Calculated properties

Crystal  System  Method  Remark  Result
gaseous InH3(NMe3)  name: trihydrido(trimethylamine)indium  B2GP-PLYP-D3(BJ)//ωB97X-D3(BJ)  not checked against measurements; the ion is at best metastable; a dipole-bound anion wouldn't show in this basis  adiabatic electron affinity (the anion is in loosely held pieces) -0.37 eV
gaseous MoPhF4  name: tetrafluoro(phenyl)molybdenum  ωB97M-V//ωB97X-D3(BJ)  not checked against measurements  adiabatic electron affinity 2.95 eV
gaseous SnCl3(py)  name: trichloro(pyridine)tin  ωB97M-V//ωB97X-D3(BJ)  not checked against measurements  adiabatic electron affinity (the anion is in loosely held pieces) 3.65 eV
gaseous RuH3  name: ruthenium trihydride  ωB97M-V//ωB97X-D3(BJ)  not checked against measurements; a ground state's spin is unsure  adiabatic electron affinity 1.04 eV; anion vertical detachment energy 1.02 eV
gaseous BCl2(NSi2H6)  name: dichloro(disilylamino)borane  CCSD(T)//ωB97X-D3(BJ)  not checked against measurements; the ion is at best metastable  adiabatic electron affinity 0.02 eV; anion vertical detachment energy 1.76 eV
gaseous SiFCl  name: chlorofluorosilylene  PBE0-D3(BJ)//ωB97X-D3(BJ)  this method's mean absolute error is over its lab check's limit  adiabatic electron affinity 0.90 eV
gaseous TaH2Cl  name: chlorodihydridotantalum  PBE0-D3(BJ)//ωB97X-D3(BJ)  not checked against measurements; a ground state's spin is unsure  adiabatic electron affinity 1.09 eV; anion vertical detachment energy 1.36 eV
gaseous MoF(NH2)  name: amidofluoromolybdenum  CCSD(T)//ωB97X-D3(BJ)  not checked against measurements; a ground state's spin is unsure  adiabatic electron affinity 0.83 eV; anion vertical detachment energy 0.84 eV